Computed values

[HISS] O vacancy near the a-Al₂O₃/c-In₂O₃(001) (bixbyite) interface, 0.1 Å into the bixbyite In2O3 from interface 2, at a site bonded to 1 Al + 2 In (remark: one site in one model; a metastable level in HSE06; the same calculation in HSE06 missed its lab check): +1/0 transition level above the VBM of bixbyite In₂O₃ = 2.93 eV